Computed values

[optB88-vdW] ordered Ga₀.₂₅Sc₀.₂₅Al₀.₅N (Pm): average electron effective mass = 0.28 mₑ
[PBEsol] ordered Hf₀.₇₅Zr₀.₂₅Se₁.₂₅S₀.₇₅, sheet: average electron effective mass = 0.33 mₑ
[PBE+D3(BJ)] ordered BiSbSe₁.₅Te₁.₅ (Pm) (remark: doubtful: the gap is so narrow that the bands may be inverted): average electron effective mass = 0.17 mₑ
[LDA] ordered Hf₀.₈Ti₀.₂S₂ (C2/m) (remark: doubtful: the gap is so narrow that the bands may be inverted): average electron effective mass = 0.69 mₑ
[rev-vdW-DF2] 1T-SnSe₂ (P3̄m1), sheet, N = 2 layers: average electron effective mass = 0.31 mₑ
[PBEsol] TaVSb₂O₁₀ (Cm) (remark: doubtful): average electron effective mass = 0.68 mₑ
[LAK] GeSe₂ (Fdd2): average electron effective mass = 1.23 mₑ
[mBJ] ordered Sn₀.₅Si₀.₂₅Ge₀.₂₅O₂ (Pmmm): average electron effective mass = 0.31 mₑ
[rSCAN] YAlO₃ (R32): average electron effective mass = 0.53 mₑ
[PBE+D3(BJ)] WSSe (R3m), sheet, 1-layer (remark: doubtful): average electron effective mass = 0.65 mₑ
[LDA] In₃Se₂S (Cm): average electron effective mass = 0.08 mₑ
[LDA (VWN)] MoSeTe (P63mc): average electron effective mass = 0.49 mₑ
[PBEsol] Pb₂NiWO₆ (Fm3̄m) (remark: doubtful): average electron effective mass = 0.69 mₑ
[r2SCAN+D3(BJ)] Sb₂S₃ (R3̄m): average electron effective mass = 0.22 mₑ
[LDA] As₂SSe₂ (Cm): average electron effective mass = 0.15 mₑ
[PBE] ordered PbMo₀.₅W₀.₅O₄ (I4̄): average electron effective mass = 1.12 mₑ
[PBEsol] InZnSiN3 (Cc): average electron effective mass = 0.23 mₑ
[rev-vdW-DF2] GeCO₄ (Cc): average electron effective mass = 0.81 mₑ
[RPBE] Ag₂PbSiS₄ (Aem2) (remark: doubtful: the gap is so narrow that the bands may be inverted): average electron effective mass = 0.48 mₑ
[GLLB-SC] alpha-PtO2 (P-3m1), sheet, 2 layers: average electron effective mass = 1.39 mₑ
[PBE] ordered Zn₀.₅Cd₀.₅Si₀.₅Ge₀.₅O₃ (R3): average electron effective mass = 0.22 mₑ
[LDA] ordered Sb₂S₁.₅Te₁.₅ (Cm), sheet, N = 2 layers (remark: doubtful: the gap is so narrow that the bands may be inverted): average electron effective mass = 0.13 mₑ
[TASK] ordered Mg₀.₇₅Zn₀.₂₅S₀.₇₅Se₀.₂₅ (Pmm2): average electron effective mass = 0.33 mₑ
[revPBE] InGaScAlO₆ (Cm): average electron effective mass = 0.33 mₑ
[optB88-vdW] InGaAl2O6 (P1): average electron effective mass = 0.31 mₑ
[PBEsol] HfSnSi₂O₈ (Cm): average electron effective mass = 0.47 mₑ
[PBE] Ca2CrMoO8 (I-4m2) (remark: doubtful): average electron effective mass = 1.92 mₑ
[r2SCAN+rVV10] Cs2LiVO4 (Cmc21) (remark: doubtful): average electron effective mass = 4.02 mₑ
[PBE+D3(BJ)] ordered Cs₂HgTe₀.₅S₁.₅ (Pm): average electron effective mass = 0.52 mₑ
[optB88-vdW] 2H-WTe₂: average electron effective mass = 0.44 mₑ
[WC] Ba₂CaF₆ (P3̄m1): average electron effective mass = 0.49 mₑ
[PW91] Ga₂Al₄As₂PSb₃ (Pm): average electron effective mass = 0.09 mₑ